Calculated properties

HSE06-D3(BJ)//r2SCAN+rVV10 gives the reaction Hf(NH2)2* + 2 Cl* → Hf vacancy + HfCl2(NH2)2(g) at a top Hf atom (originally bonded to 4 O and 3 Cl) on chlorinated monoclinic HfO₂(1̄11) surface at a Cl coverage of 9.2 nm⁻² (simulation cell with a 1.31 nm² cross-section parallel to the surface) (remark: not checked against measurements; includes the strain of a crowded layer; may include a rearrangement of the surface) an E_des of the etch product of 3.39 eV.
r2SCAN meta-GGA gives an O atom (bonded to 1 In and 2 Ga; to 2 In and 2 Ga without the defect; 2.55 Å from the defect) at interstitial H (charge -1; as a hydroxyl; nearest metals In at 2.5 Å, Ga at 2.6 Å, Ga at 2.6 Å, In at 3.0 Å and Ga at 3.2 Å) in amorphous In-Ga-O with In:Ga = 1:5 (remark: not checked against measurements; a learned potential made the glass; metals trap two of the electrons, and in HSE06 such forms are almost never as stable as charge +1; without the cell's charged background, about 0.2 eV higher per unit of positive charge; with the core hole its sign may differ) an initial-state chemical shift of the O 1s binding energy from its mean in the defect-free film of -0.41 eV and an initial-state O 1s core-level shift (CLS) from the same atom's binding energy in the pristine structure of -0.44 eV.
r2SCAN meta-GGA predicts that an In atom (bonded to 5 O at 2.06 to 2.14 Å) in amorphous In-Zn-O with In:Zn = 2:1 (quenched sample no. 3, free of defects) (remark: such values missed their lab check, which had only other elements; a learned potential made the glass) has a ¹¹⁵In quadrupolar coupling constant C_Q of 171 MHz and an electric field gradient asymmetry parameter of 0.75.
optB86b-vdW on r2SCAN geometries gives Rh on Ta's site in TaSi2 (P6222) (remark: not checked against measurements) a dissolution energy of Rh with elemental bulk Rh and Ta as reference states of 0.94 eV.
rev-vdW-DF2 predicts that the reaction SiClCH3* → CH3* + SiCl* on Si/Ti-terminated Ti5Si3(0001) (remark: the program warned about an electronic state) has a length of the breaking C-Si bond in the transition state of 3.62 Å, a ν‡ (magnitude of the imaginary frequency, fixed slab) of 11 cm⁻¹, a q_Bader(ads) at the TS of -1.13 e and a zero-point energy correction to the forward activation energy of -0.08 eV.
GGA-PBEsol gives monoclinic (P21/c) ZrO2 with Na on 6.25% of the cation sites and compensating vacancies on 4.69% of the O sites (stress-free, one quasi-random Zr30Na2O61 cell) (remark: not checked against measurements) a smallest of the three pseudocubic lattice parameters of 5.143 Å, an intermediate pseudocubic lattice parameter of 5.202 Å and a longest edge of the pseudocubic cell of 5.316 Å.
binary-encounter-Bethe (BEB) theory on Hartree-Fock orbitals with an ωB97M-V threshold gives gaseous SrF (name: strontium monofluoride) (remark: this method missed its lab check) a maximum of the total ionization cross section σ_ion(E) for electron collisions of 5.87 Å².
r2SCAN meta-GGA predicts that the F-43m GaSb host with germanium incorporated at 3.12% of the antimony lattice positions (5.5×10²⁰ cm⁻³) (neutral dopants in a periodic supercell, undoped r2SCAN+rVV10 lattice parameters) has an average relative change in lattice parameter for an unconstrained cell of -0.240 % and a lattice strain Δa/a0 normalised by the number of dopant atoms per unit volume of -4.37 Å3.
r2SCAN molecular dynamics predicts that one impact of a neutral 50 eV Ar atom on reconstructed amorphous SiO₂ with F (perpendicular incidence, impact site 0.1 Å from the centre of the largest hollow among the top atoms, path missing F (0.5 Å below the top) by 1.84 Å and O (1.2 Å below the top) by 1.56 Å, slab temperature 0 K, depth origin at the host's highest atom, increasing downward) (remark: the total energy wasn't well conserved; one trajectory, not a mean; a learned potential made the glass) has a kinetic energy of the target slab 61.8 fs into the simulation of 16.35 eV, a kinetic energy of the target slab 180.7 fs into the simulation of 15.94 eV and a kinetic energy of the target slab 335.5 fs into the simulation of 13.02 eV.
r2SCAN meta-GGA gives an O atom (bonded to 1 In, 1 Ga and 1 Zn; 2.83 Å from the defect) at interstitial H (charge -1; as H on metal; nearest metals In at 1.8 Å, Ga at 1.9 Å, Zn at 2.5 Å, Zn at 3.2 Å and In at 3.3 Å) in a-InGaZnO (In:Ga:Zn = 2:1:3) (remark: such values missed their lab check; a learned potential made the glass; usually not the lowest form at this charge; includes a lasting rearrangement of the glass) a nuclear quadrupole coupling constant C_Q of ¹⁷O of 4.29 MHz and an electric field gradient asymmetry parameter of 0.77.
HSE06 on r2SCAN geometries predicts that an O atom (neighbours Ga at 1.84 Å (which has 4 O), Zn at 1.97 Å (4 O), Zn at 2.02 Å (3 O), Zn at 2.18 Å (4 O); 2.63 Å from the defect) at an O vacancy holding one H (charge 0; as H on metal; the missing O was bonded to 1 Ga and 3 Zn; nearest metals Zn at 1.7 Å, Zn at 2.0 Å, Ga at 2.2 Å, Zn at 2.7 Å and Zn at 3.0 Å) in amorphous Ga-Zn-O with Ga:Zn = 1:1 (remark: not checked against measurements; a learned potential made the glass; it may ionize in a larger cell; this form is never the stable one in HSE06) has an isotropic hyperfine interaction constant of the ¹⁷O nucleus of -103 MHz, a ¹⁷O hyperfine principal value (smallest in magnitude) of -95.0 MHz, a ¹⁷O hyperfine coupling Ayy (intermediate-magnitude principal value) of -95.0 MHz and a principal ¹⁷O hyperfine coupling constant of largest magnitude of -119 MHz.
HSE06 hybrid DFT gives interstitial hydrogen in amorphous indium tin zinc oxide (In:Sn:Zn = 1:1:1) (remark: a learned potential made the glass; not checked against measurements; the RPA puts such levels lower in energy; some of its traps are shallow in r2SCAN, and may ionise in a larger cell) a standard deviation over samples of the +1/-1 occupancy level, each charge at its most stable site of 0.21 eV.
RPBE//r2SCAN+rVV10 predicts that the etch step *TaO + *F → TaOF(g) (the Ta is an adatom, and takes F from the terrace) on F-covered Ta(110) (3.3 F atoms per nm² on the terrace) (simulation cell with a 1.23 nm² cross-section parallel to the surface) (remark: not checked against measurements) has a net reaction energy after product desorption of 3.73 eV, a reaction energy to the adsorbed products, before desorption of -0.40 eV, an energy to desorb the gaseous product of 4.13 eV, an E(adsorbed product, lowest form found) − E(reactant state) of -1.02 eV and an E_des (from the most stable adsorbed form found) of 4.75 eV.
ωB97M-V//r2SCAN+rVV10 predicts that Si₂H₆ on the fully Si–Cl terminated Si(111) surface (coverage 0.87 per nm², reacted: split into SiH3 (on Si) and SiH3Cl (with Cl from the surface, unbound), 1 Si-Si bond opened) (remark: not checked against measurements; other products may be lower) has an adsorption energy with surface reaction, referenced to the gas-phase molecule (exothermic negative) of -0.60 eV.
HSE06 on r2SCAN geometries predicts that an O atom (bonded to 1 In and 3 Ga at 1.93 to 2.25 Å) in a-InGaZnO (In:Ga:Zn = 1:4:1) (quenched sample no. 5, free of defects) (remark: such values missed their lab check; a learned potential made the glass) has a nuclear quadrupole coupling constant C_Q of ¹⁷O of 3.44 MHz.
HSE06 hybrid DFT predicts that an O vacancy near the interface of amorphous ZrO2 on amorphous SiO2 (3.0 Å into the amorphous ZrO2 from interface 2, at a site bonded to 4 Zr) (remark: one site in one model; a metastable level; the glass itself may hold the carrier; this method missed its lab check) has a vertical defect level above the valence band edge of amorphous ZrO₂, charge state +1 to 0 of 5.28 eV, an E_rel (q: +1 → 0, after the vertical transition) of 0.89 eV, a vertical defect level above the valence band edge of amorphous ZrO₂, charge state 0 to +1 of 3.37 eV, an E_rel (q: 0 → +1, after the vertical transition) of 1.02 eV and a mass-weighted displacement ΔQ between charge states +1 and 0 of 3.4 amu^½ Å.
HSE06 hybrid DFT gives a Si monovacancy complexed with a Ti dopant on a Si site in 4H-SiC (P6₃mc, No. 186) (Si(h) and Si(k) sites, total magnetization 3 μ_B (q = -1) and 2 μ_B (q = -2)) (remark: the same atoms are lower as another defect; the spin is unsure) a trap level Et − Ev (-/2-) of 2.14 eV and a trap depth Ec − Et (-/2-) of 1.00 eV.
ωB97X-D3(BJ) gives the metathesis reaction TiH₃Cl + BH₃ → TiH₄ + BH₂Cl in the gas phase a Ti–H internuclear separation for the new bond in the first-listed product of 1.69 Å, a MBO of the newly formed Ti–H bond in product 1 of 0.97 and a Hirshfeld partial charge on the Ti atom of the first product of 0.57 e.
r2SCAN meta-GGA predicts that Sc migration by the vacancy mechanism in Ti2AlC (P63/mmc) (on Al's site, paired with a vacancy of Al) (remark: a structure wasn't relaxed in its final electronic state) has a Bader charge on Sc at the saddle point of 0.79 e, a magnetic moment of Sc at the transition state of 0.35 Bohr magnetons, a saddle-point relaxation volume of 7.8 Å3, a shortest Sc–Ti separation in the transition-state geometry of 2.91 Å and a shortest Sc–Al separation in the transition-state geometry of 3.04 Å.
r2SCAN meta-GGA predicts that a recoiling N atom in Si2N2O (sinoite structure, axes c < b < a, bonded to 3 Si, 200-atom cell at 0 K, kicked along [-0.36 -1 0.1], 69° from pointing at a bonded neighbour, on a line that passes 0.2 Å from the O atom 4.1 Å ahead, one trajectory after a recoil of 17.2 eV) (remark: not checked against measurements) has a trajectory's peak potential energy above that of the defect-free crystal of 15.61 eV.
HSE06//r2SCAN+rVV10 gives initially bare α-Al2O3(0001), after replacing 7.3 O per nm² by S (simulation cell with a 1.37 nm² cross-section parallel to the surface) (remark: a rebuilt layer, which a real surface needn't reach) a vacuum-level shift ΔE_vac from the unmodified surface, with the slab-interior potential as reference of 1.68 eV.
RPBE on r2SCAN geometries gives a vanadium dopant on an Os site in OsAl (Pm3̄m, No. 221) (remark: not checked against measurements) a dissolution energy of V with elemental bulk V and Os as reference states of 0.34 eV.
harmonic transition-state theory on r2SCAN+rVV10//rev-vdW-DF2 gives the reaction Al(CH3)3F* + RuF4* → Al(CH3)2F* + Ru(CH3)F4* on Al/Ru-terminated RuAl(110) (remark: the same calculation in rev-vdW-DF2 missed its lab check on barriers; a bond is so stretched that an adsorbate may be little more than its pieces; the energy of spin polarization is rev-vdW-DF2's; the path may not begin at the reactant's pose; the slab's lower magnetic state isn't used; further bonds break past the saddle) a log10 of the forward rate constant in s⁻¹ at 200 °C, per site at unit coverages of 3.5, a log10 of the forward rate constant in s⁻¹ at 300 °C, per site at unit coverages of 5.2 and a log10 of the forward rate constant in s⁻¹ at 400 °C, per site at unit coverages of 6.5.
HSE06 on r2SCAN geometries gives an O atom (bonded to 4 Zn at 1.91 to 2.06 Å) in a-InGaZnO (In:Ga:Zn = 1:1:4) (quenched sample no. 6, free of defects) (remark: such values missed their lab check; a learned potential made the glass) a nuclear quadrupole coupling constant C_Q of ¹⁷O of 1.83 MHz.
r2SCAN on HSE06 geometries gives La on Hf's site next to Si on Hf's site in HfZrO4 (Pc) (polar orthorhombic phase, Hf and Zr in alternate (001) planes, charge 0, spin 1/2, about C1 symmetry, nucleus: La with 8 O at 2.32 to 2.91 Å, part of the defect, 4.56 Å from the atom with the most spin) (remark: a lower, rearranged state exists) a Voronoi spin population of the atom of 0.007 electrons.
G0W0@ωB97X-D3(BJ)//ωB97X-D3(BJ) predicts that gaseous Si(OH)(OtBu)2 (name: bis(tert-butoxo)(hydroxo)silicon) (remark: not checked against measurements) has an electron binding energy of occupied level 13, numbered downward from the highest with degenerate levels taken together of 13.9 eV, an electron binding energy of occupied level 14, numbered downward from the highest with degenerate levels taken together of 14.1 eV, an electron binding energy of occupied level 15, numbered downward from the highest with degenerate levels taken together of 14.5 eV, an electron binding energy of occupied level 16, numbered downward from the highest with degenerate levels taken together of 15.5 eV, an electron binding energy of occupied level 17, numbered downward from the highest with degenerate levels taken together of 16.3 eV and an electron binding energy of occupied level 18, numbered downward from the highest with degenerate levels taken together of 16.5 eV.
r2SCAN with HSE06 band edges gives a Cd dopant on an In site in InAl₃P₄ (P4̄3m, No. 215) (chemically ordered alloy, growth conditions giving the lowest formation energy, Δμ(Cd) = -0.07 eV, Δμ(In) = -0.49 eV with respect to elemental Cd and In) (remark: not checked against measurements) a formation energy in the 0 charge state with the Fermi level at the valence band maximum of 1.37 eV, a formation energy in the -1 charge state with the Fermi level at the valence band maximum of 1.61 eV and an energy of defect formation with the Fermi level at the gap centre of 0.41 eV.
optB88-vdW//rev-vdW-DF2 predicts that the step CH₃OH* → CH₃O* + H* on hfac-precovered Ru(0001) (1.3 hfac/nm²) (1.59 nm² cell, hfac: hexafluoroacetylacetonate) (remark: the same calculation in rev-vdW-DF2 missed its lab check on clean surfaces' barriers; the barrier may be too high, as the path starts above the reactants' lowest state; any barrier to entering the layer is left out) has a transition-state energy referenced to the vapor-phase reactant of -0.07 eV.
G0W0@ωB97X-D3(BJ)//ωB97X-D3(BJ) gives gaseous InMe2(NHMe) (name: dimethyl(methylamido)indium) (remark: not checked against measurements) an electron binding energy of occupied level 8, numbered downward from the highest with degenerate levels taken together of 15.5 eV, an electron binding energy of occupied level 9, numbered downward from the highest with degenerate levels taken together of 20.7 eV, an electron binding energy of occupied level 10, numbered downward from the highest with degenerate levels taken together of 21.6 eV, an electron binding energy of occupied level 11, numbered downward from the highest with degenerate levels taken together of 23.7 eV, an electron binding energy of occupied level 12, numbered downward from the highest with degenerate levels taken together of 23.8 eV and an electron binding energy of occupied level 13, numbered downward from the highest with degenerate levels taken together of 26.2 eV.
RPBE on rescaled r2SCAN geometries predicts that Br bound to the Zr vacancy in ZrN (Fm3̄m, No. 225) (Br adjacent to 6 N and 4 Zr, including the cost of creating the Zr vacancy, relative to gas-phase Br₂ and pure zirconium) (remark: not checked against measurements) has a solution energy without ZPE correction of 7.09 eV and a zero-point-corrected dissolution energy (zero-point term from r²SCAN) of 7.12 eV.
harmonic transition-state theory on r2SCAN+rVV10//rev-vdW-DF2 predicts that the reaction WCp2* → W(Cp)* + (Cp)* on W(110) (remark: the same calculation in rev-vdW-DF2 missed its lab check on barriers; an adsorbate's ring lies on the surface, and has nearly left its metal) has a log₁₀ of the forward rate constant kf (s⁻¹) at 200 °C of 1.9, a log₁₀ of the forward rate constant kf (s⁻¹) at 300 °C of 3.9 and a log₁₀ of the forward rate constant kf (s⁻¹) at 400 °C of 5.3.
HSE06 ΔSCF on r2SCAN+rVV10 geometries predicts that a surface Zr atom (bonded to 6 O, and to O of the adsorbate; 1.5 Å below the adsorbate-free surface's top heavy atom) beside intact adsorbed tBuCOOH on hydroxylated monoclinic ZrO₂ (1̄11) facet with 4.5 μ-OH groups per nm² (areal coverage of 0.75 per square nanometer) (remark: its lab check passed, but had no case like this; at best metastable, as a reacted form is lower; less sure for a transition metal in a compound) has a Zr 3d5/2 chemical shift referenced to the substrate's own Zr 3d5/2 line of -0.11 eV.